DFT results

When Pt_i migration in zinc blende indium phosphide (path: the lowest for long-range travel, charge 0) is calculated with r2SCAN meta-GGA (remark: it may have changed its form; this method missed its lab check), the migration barrier at +2% biaxial strain in the (001) plane in the most favourable orientation is 0.930 eV.